DFT results

CH3CH2CH2C(a) → CH2CH2CH2C(a) + H(a) on the Ir(111) facet | harmonic transition-state theory on rev-vdW-DF2 (remark: this method missed its lab check on barriers) | log10 of the rate constant of the forward reaction in s⁻¹ at 200 °C 6.1 | log10 of the rate constant of the forward reaction in s⁻¹ at 300 °C 7.1 | log10 of the rate constant of the forward reaction in s⁻¹ at 400 °C 7.8 | log10 of the reverse rate constant in s⁻¹ at 300 °C, per site at unit coverages 6.9
N2H4(ads) → 2 NH2(ads) on Mo(110) with 8.9 preadsorbed Cl atoms per nm², periodic surface cell of 1.12 square nanometres | harmonic transition-state theory on rev-vdW-DF2 (remark: this method missed its lab check on clean surfaces' barriers; the layer rearranges into a higher form than its reference, and a lower one may exist) | log10 of the rate constant of the forward reaction in s⁻¹ at 200 °C 6.7 | log10 of the rate constant of the forward reaction in s⁻¹ at 300 °C 7.9 | log10 of the rate constant of the forward reaction in s⁻¹ at 400 °C 8.8 | log10 of the reverse rate constant in s⁻¹ at 300 °C, per site at unit coverages -8.0
surface dissociation step CH2CHCH2* + * → CH2CHCH* + H* on Co/Si-terminated CoSi(100) | harmonic transition-state theory on RPBE//rev-vdW-DF2 (remark: the barrier may be too low, as DFT didn't follow the whole path) | log10 of the rate constant of the forward reaction in s⁻¹ at 200 °C 1.4 | log10 of the rate constant of the forward reaction in s⁻¹ at 300 °C 3.6 | log10 of the rate constant of the forward reaction in s⁻¹ at 400 °C 5.2 | log10 of the reverse rate constant in s⁻¹ at 300 °C, per site at unit coverages 8.0
the reaction RhI2* → RhI* + I* on Al/Rh-terminated RhAl(110) | harmonic transition-state theory on optB88-vdW//rev-vdW-DF2 (remark: the same calculation in rev-vdW-DF2 missed its lab check on barriers) | log10 of the rate constant of the forward reaction in s⁻¹ at 200 °C 7.2 | log10 of the rate constant of the forward reaction in s⁻¹ at 300 °C 8.1 | log10 of the rate constant of the forward reaction in s⁻¹ at 400 °C 8.8 | log10 of the reverse rate constant in s⁻¹ at 300 °C, per site at unit coverages 10.1